Computed values

Sc6MnNi5 [Pmma] was studied in r2SCAN meta-GGA, where its electrons per atom (filled shells, Sc 3d) equals 2.0, its band centre from the Fermi level (filled shells, Sc 3d) equals -2.08 eV, its electrons per atom (filled shells, Mn 3d) equals 5.5, its band centre from the Fermi level (filled shells, Mn 3d) equals -3.51 eV, its electrons per atom (filled shells, Ni 3d) equals 8.9 and its band centre from the Fermi level (filled shells, Ni 3d) equals -2.13 eV.
LiEuUF8 [I-4] was studied in r2SCAN+U, where its electrons per atom (filled shells, Eu 5d) equals 0.8, its band centre from the Fermi level (filled shells, Eu 5d) equals -5.20 eV, its electrons per atom (filled shells, Eu 4f) equals 6.2, its band centre from the Fermi level (filled shells, Eu 4f) equals -1.16 eV, its electrons per atom (filled shells, U 6d) equals 1.2 and its band centre from the Fermi level (filled shells, U 6d) equals -5.66 eV.
Ba2Pd6ZnGe [C2/m] was studied in r2SCAN meta-GGA, where its electrons per atom (filled shells, Ba 5p) equals 6.0, its band centre from the Fermi level (filled shells, Ba 5p) equals -13.38 eV, its electrons per atom (filled shells, Pd 4d) equals 9.5, its band centre from the Fermi level (filled shells, Pd 4d) equals -2.65 eV, its electrons per atom (filled shells, Zn 3d) equals 10 and its band centre from the Fermi level (filled shells, Zn 3d) equals -7.07 eV.
Yb6RuO12 [R-3] was studied in r2SCAN meta-GGA, where its electrons per atom (filled shells, O 2p) equals 4.9 and its band centre from the Fermi level (filled shells, O 2p) equals -2.50 eV.
NaLiMgSe2 [P3m1] was studied in r2SCAN meta-GGA, where its electrons per atom (filled shells, Se 4p) equals 5.4 and its band centre from the valence band top (filled shells, Se 4p) equals -1.49 eV.
Within r2SCAN+rVV10, C12H15N2O4Re [P-1] is found to have an electrons per atom (filled shells, C 2p) of 2.9, a band centre from the valence band top (filled shells, C 2p) of -4.50 eV, an electrons per atom (filled shells, O 2p) of 4.7 and a band centre from the valence band top (filled shells, O 2p) of -2.57 eV.
Within r2SCAN+rVV10, boron sulfide [R-3c] is found to have an electrons per atom (filled shells, B 2p) of 2.3, an electrons per atom (filled shells, S 3p) of 4.2 and a band centre from the valence band top (filled shells, S 3p) of -2.65 eV.
Ti2FeNi [P4/mmm] was studied in r2SCAN meta-GGA, where its electrons per atom (filled shells, Ti 3d) equals 2.9, its band centre from the Fermi level (filled shells, Ti 3d) equals -2.31 eV, its electrons per atom (filled shells, Fe 3d) equals 6.9, its band centre from the Fermi level (filled shells, Fe 3d) equals -2.14 eV, its electrons per atom (filled shells, Ni 3d) equals 8.8 and its band centre from the Fermi level (filled shells, Ni 3d) equals -2.54 eV.